| Crystal | Symmetry | System | Theory | Remark | Result |
|---|---|---|---|---|---|
| rutile germanium dioxide | - | Co_Ge, charge -2, spin 3/2, about D2h symmetry, nucleus: O with 2 Ge at 1.81 Å and 1 Co at 2.01 Å, 2.01 Å from the atom with the most spin, mean of 2 alike | hybrid DFT (HSE06) | - | principal ¹⁷O hyperfine value (smallest in size) -18.9 MHz; principal ¹⁷O hyperfine value (middle in size) -20.9 MHz; principal ¹⁷O hyperfine value (largest in size) -25.7 MHz; core-polarization part of the isotropic ¹⁷O hyperfine coupling 1.25 MHz |
| the reaction AlH(CH2CHCH2)* → AlH* + CH2CHCH2* on Al-terminated NiAl(100) | - | - | RPBE//rev-vdW-DF2 | this method puts whole depositions too far uphill | reaction energy (each species adsorbed separately) -0.94 eV |
| Ga vacancy decorated with H near the interface of a SiO2 overlayer on the polar faces of GaN | - | 3.3 Å from the SiO2/Ga-face GaN(0001) interface (interface 1), on the GaN side | hybrid DFT (HSE06) | one site in one model; a broken-symmetry spin state; not checked against measurements | binding energy (positive if bound) relative to a free H atom (charge +1 before and after) 4.78 eV |
| Hf in place of one Ta atom 0.6 Å below the N-terminated ε-TaN(10-11) surface | - | - | BEEF-vdW on rescaled rev-vdW-DF2 geometries | the same calculation in rev-vdW-DF2 missed its lab check on pure metals | substitution energy (Hf taken from solid Hf, Ta returned to solid Ta) -1.37 eV; segregation energy (from the like site 3.7 Å deep, negative if this site is favored) -0.11 eV |
| O_i near the a-HfO2/a-In3GaZn2O8 interface | - | located 4.3 Å from interface 2 within a-In3GaZn2O8, at q = +2 bonded to 1 In + 2 O, at q = -2 bonded to 3 In + 1 Zn | HISS | one site in one model; a metastable level in HSE06; the glass itself may hold the carrier; its depth differs with its charge; the same calculation in HSE06 missed its lab check | transition level above valence band of amorphous In3GaZn2O8 (+1/0) 0.73 eV |
| 4H-silicon carbide | - | (C_Si + C_i) complex, 4H polytype, charge +1, spin 1/2, on the quasi-cubic site of Si, about Cs symmetry, nucleus: C with 1 C at 1.47 Å and 3 Si at 1.92 to 2.04 Å, 2.41 Å from the atom with the most spin | PBEsol on HSE06 geometries | - | isotropic ¹³C hyperfine coupling a 30.9 MHz; axial ¹³C hyperfine coupling b (A∥ = a + 2b) 2.20 MHz; net spin on the atom (in its Voronoi cell) 0.020 electrons |
| Si,C-codoped wurtzite AlN with 4.17% of the cation sites occupied by Si and 4.17% of the anion sites by C | - | 0 GPa, one Al46Si2C2N46 quasirandom supercell, spatially uniform +P to −P switching through P6_3/mmc | DFT (PBEsol) | the same calculation in r2SCAN+rVV10 missed its lab check; real films switch at far lower fields | intrinsic coercive field from the path's steepest slope (forward) 27.8 MV/cm; intrinsic coercive field from the path's steepest slope (backward) 28.1 MV/cm |
| the reaction AlCpCl2* → AlCl2* + (Cp)* on Al-terminated Ni2Al3(10-11) | - | - | r2SCAN+rVV10//rev-vdW-DF2 | this method puts whole depositions too far uphill | reaction energy (each species adsorbed separately) -0.15 eV |
| pristine Rh(111) | - | Al atom (in C2H6Al; bonded to 2 C, and to 3 Rh of the surface) of the adsorbed product of the step AlMe3 → AlMe2* + Me*, adsorbate coverage of 1.01 per nm² | r2SCAN+rVV10 | the product may have lower forms | shortest bond length Al-C 1.95 Å; longest bond length Al-C 2.29 Å; shortest bond length Al-Rh (to the surface) 2.40 Å; longest bond length Al-Rh (to the surface) 2.48 Å; height above the adsorbate-free surface's top heavy atom 2.0 Å |
| hydroxyl-terminated β-Ga2O3(010), 5.8 terminal OH and 5.8 bridging OH per nm² | - | reaction O-GaMe2* + OH → O-GaMe(OH)* + Me (ligand's substitution by a radical; following O-H* + GaMe3 → O-GaMe2* + CH4; the grafted Ga is bonded to one O and one OH of the surface), slab model with a 1.37 nm² lateral cell | rev-vdW-DF2//r2SCAN+rVV10 | not checked against measurements | reaction energy (from the separated reactants to the separated products) -1.66 eV; reaction energy (from the separated reactants to the separated products, at the best site found) -2.18 eV; reaction energy (from the separated reactants to the adsorbed products, before desorption) -1.77 eV; desorption energy of the gaseous product 0.11 eV |
| zinc-blende gallium arsenide | - | Mn_Ga, charge -1, spin 5/2, about Td symmetry, nucleus: Ga with 4 As at 2.42 to 2.47 Å, 4.02 Å from the atom with the most spin, mean of 12 alike | DD-PBE0 on HSE06 geometries | - | net spin on the atom (in its Voronoi cell) 0.014 electrons |
| amorphous In-Ga-Zn oxide (In:Ga:Zn = 2:3:1) | - | Ga atom (bonded to 5 O; 3.34 Å from the defect) at interstitial H (charge -1; as a hydroxyl; nearest metals Zn at 2.2 Å, In at 2.4 Å, In at 2.6 Å, In at 2.8 Å and Ga at 3.3 Å) | DFT (r2SCAN) | such values missed their lab check; a learned potential made the glass; metals trap two of the electrons, and in HSE06 such forms are almost never as stable as charge +1 | quadrupole coupling C_Q of ⁷¹Ga -16.9 MHz; field-gradient asymmetry η 0.88 |
| hexagonal lanthanum oxide | - | (Ge_La + Si_La) complex, charge -1, spin 1/2, about C1 symmetry, nucleus: Si with 4 O at 1.62 to 1.68 Å and 1 La at 3.22 Å, part of the defect, 4.25 Å from the atom with the most spin | hybrid DFT (HSE06) | this charge is never the stable one; the isotropic part lacks core polarization | principal ²⁹Si hyperfine value (smallest in size) -5.22 MHz; principal ²⁹Si hyperfine value (middle in size) -5.34 MHz; principal ²⁹Si hyperfine value (largest in size) -6.22 MHz |
| ZrO2 (Pca2₁) | - | (011)-oriented film under -1% epitaxial (biaxial) strain, coherent polarization switching through the tetragonal phase | DFT (r2SCAN) | not checked against measurements | switching barrier 39.3 meV per formula unit; spontaneous polarization (half the charge switched along c) 54.2 μC/cm² |
| molybdenum (110) (clean starting surface, added hydrogen coverage 14.3 nm⁻²) | - | recoil ejection of MoH from the surface, outward normal recoil on the MoH moiety as a whole, bridging ligands shared with neighbours included, surface coordination 10 Mo-Mo/2 Mo-H/2 H-Mo, Mo 1.08 Å down from the highest atom, 0.84 nm² surface cell, 0 K | r2SCAN+rVV10 on r2SCAN geometries | the same calculation in r2SCAN missed its lab check on differences between elements' cohesive energies | frozen-atom removal energy (to take neutral MoH far away with every atom frozen) 8.94 eV |
| hafnium silicate | I41/amd, no. 141 | (Y_Hf + Y_Hf) complex, charge 0, spin 1, about C2h symmetry, nucleus: O with 1 Si at 1.62 Å, 1 Hf at 2.10 Å and 1 Y at 2.33 Å, 2.88 Å from the atom with the most spin, mean of 4 alike | DD-PBE0 on HSE06 geometries | - | isotropic ¹⁷O hyperfine coupling a -1.03 MHz; axial ¹⁷O hyperfine coupling b (A∥ = a + 2b) -1.51 MHz; quadrupole coupling eQVzz/h of ¹⁷O -3.35 MHz; net spin on the atom (in its Voronoi cell) 0.015 electrons |